Task: estimate the DFT (PBEsol) result for hexagonal La2O3 (space group P-3m1) (+3.6% shear strain between [0001] and [1-100]) (remark: doubtful).
Answer: effective mass of electrons 1.28 m₀

Task: estimate the SG4 result for Li₁₀Zn₄O₉ (space group P4₂/nmc) (+1% biaxial strain in the (001) plane).
Answer: effective mass of electrons 0.49 m₀

Q: What does r2SCAN meta-GGA give for Be₄MgTe₅ (space group I4̄m2) (remark: doubtful)?
A: The effective mass of electrons is 0.37 m₀.

Q: What does DFT (PBEsol) give for tungsten(VI) oxide (WO₃) (space group Pbcn) (+1.2% uniaxial strain along [001])?
A: The effective mass of electrons is 0.35 m₀.
Experimentally, unstrained WO3 (P21/c) has an electron mass of 0.9 m_e (298 K, approximate value).

Q: What does r2SCAN meta-GGA give for KLaSn2O6 (space group P4/mmm) (+1.2% uniaxial strain along [100])?
A: The effective mass of electrons is 0.23 m₀.

Task: estimate the SCAN+rVV10 result for indium disilicate (In₂Si₂O₇) (space group Fd3̄m) (at 10 GPa).
Answer: effective mass of electrons 0.31 m₀

Q: What does DFT (PBEsol) give for wurtzite ZnTe (space group P63mc)?
A: The effective mass of electrons is 0.09 m₀.
When ZnTe (F-43m) is measured, the electron mass is 0.116 m_e (magneto-optical).

Task: estimate the rev-vdW-DF2 result for K₄Cu₂AsSb (space group Amm2).
Answer: effective mass of electrons 0.28 m₀

Task: estimate the r2SCAN meta-GGA result for CdHg₂Zn₂Te₅ (space group R3m).
Answer: effective mass of electrons 0.04 m₀

Q: What does mTASK give for C18H10Cl2O2S2 (space group P21/c)?
A: The effective mass of electrons is 2.35 m₀.

Task: estimate the rVV10 result for C₄H₁₀N₂O₄ (space group P2₁2₁2₁) (-1.5% biaxial strain in the (001) plane, other dimensions held).
Answer: effective mass of electrons 3.37 m₀

Task: estimate the DFT-LDA result for RbCuF6 (space group R-3m) (on the lattice of RbAgF6).
Answer: effective mass of electrons 3.98 m₀

Q: What does PBEsol+U give for MgCdZn₂O₄ (space group I4̄m2)?
A: The effective mass of electrons is 0.19 m₀.

Task: estimate the rSCAN result for GaAl₅P₄N₂ (space group Cm).
Answer: effective mass of electrons 0.22 m₀

Task: estimate the DFT (PBEsol) result for barium platinate (BaPtO₃) (space group P6₃/mmc).
Answer: effective mass of electrons 0.88 m₀

Q: What does DFT (PBEsol) give for silver dithionate (AgSO₃) (space group P2₁/m) (remark: doubtful)?
A: The effective mass of electrons is 0.97 m₀.